DFT results

When the DyH2(111)/Ge2Sb2Te5(0001) interface is calculated with r²SCAN+rVV10 (remark: this method failed a lab check: work of separation), the interfacial work of separation is 0.92 J m⁻².